PET-OMat-S (machine-learned potential) gives tetragonal Cu2 Ge1 Te4 Zn1 in I-42m (+2% (100) biaxial strain) an energy relative to the unstrained cell of 3.876 meV/atom and a mean in-plane stress, positive in tension of 1.096 GPa.
PET-MAD-S 1.6 (machine-learned potential) predicts that monoclinic hafnium zirconium nitride (HfZr5N6) in Cm (-0.8% (001) biaxial strain) has an energy relative to the unstrained cell of 2.575 meV/atom and a mean in-plane stress, positive in tension of -4.332 GPa.
PET-OMAD-S (machine-learned potential) gives cubic cesium hafnium iodide (Cs2HfI6) in Fm-3m (+1% (110) biaxial strain) an energy relative to the unstrained cell of 0.553 meV/atom and a mean in-plane stress, positive in tension of 0.197 GPa.
CHGNet 0.3.0+D3(BJ) (machine-learned potential) gives trigonal lanthanum yttrium oxide (LaYO3) in P3m1 (-3.6% biaxial strain in (11-20), no Poisson relaxation) an energy relative to the unstrained cell of 35.62 meV/atom and a mean in-plane stress, positive in tension of -11.12 GPa.
CHGNet 0.3.0 (machine-learned potential) predicts that triclinic F5 Mn3 O1 in P-1 (+3% (001) biaxial strain) (remark: not the ground state) has an energy relative to the unstrained cell of 5.756 meV/atom and a mean in-plane stress, positive in tension of 2.169 GPa.
DFT (LDA) gives h-BN-type MgO (ε_[0001] = +2.25%, uniaxial) an energy relative to the unstrained cell of 3.834 meV/atom and a uniaxial stress, positive in tension of 4.910 GPa.
optB88-vdW predicts that trigonal Mo1 Se2 Te2 W1 in P3m1 (-1% (0001) biaxial strain) has an energy relative to the unstrained cell of 2.744 meV/atom and a mean in-plane stress, positive in tension of -1.772 GPa.
MEAM (force field) gives orthorhombic intermetallic Mn3Fe5 in Cmm2 (+4.5% shear, axes [100] and [001]) an energy relative to the unstrained cell of 6.663 meV/atom and a shear stress of 3.971 GPa.